Calculated properties

Task: estimate the r2SCAN+rVV10 result for initially bare Si0.5Ge0.5(100), with buckled dimers (p(2×2)), after adsorbing 6.5 F per nm² (1.23 nm² cell) (remark: a rebuilt layer, which a real surface needn't reach; from a provisional projection; one random arrangement of the alloy).
Answer: average ICOHP per intact back bond to Ge or Si prior to modification, for surface Si subsequently coordinated by 1 added F -5.48 eV and ⟨ICOHP⟩ after modification (intact back bonds to Ge and Si, surface Si with 1 added F) -5.41 eV